{"formula": "indium gallium zinc oxide (InGaZnO4)", "sg": "#160", "xc": "PBE", "lattice parameter a [Å]": 3.361, "lattice constant c [Å]": 26.15}